DFT results

La4IrRh3Au2 in Cm was studied in r²SCAN, where its minimum distance from La to its nearest neighbors equals 2.880 Å and its d_max from La to its first coordination shell equals 3.476 Å.